Calculated properties

transition-state theory on r²SCAN+rVV10 run on aminated monoclinic HfO2(001), with 3.8 bridging NH2 and 3.8 bridging OH per nm², reaction O-H* + HfCl4 → O-HfCl3* + HCl at a full inhibitor layer of aniline (bound by aniline + NH2* → C6H6N* + NH3; 3.8 per nm²), 1.06 nm² cell, gas at 10 Pa (remark: not checked against measurements; from a constrained structure, not a true saddle; the slab has a lower form; the true top may be higher; with estimated vibrations) finished: log10 of the prefactor of the reaction from the adsorbed state in s⁻¹ at 250 °C = 13.1, log10[k(250 °C)/s⁻¹] for the adsorbed precursor state reacting = -8.8